Simulation summary

Within PBE, the (100) B19 MoIr surface (13.4 Å thin film) is found to have a work function of 4.8 eV. The (11-20) surface of Ca2P [R-3m] (14.6 Å film) was studied in r2SCAN, where its work function equals 2.9 eV. Within WC, the (11-20) NiAs-type NiS surface (8.5 Å thin film) is found to have a work function of 5.1 eV. Within r2SCAN, a thin film exposing the (010) face of FeNiB (thickness ≈ 8 Å, indexed as {100} in the underlying tetragonal cell, Mn substituted for the outermost Fe) is found to have a work function of 3.7 eV.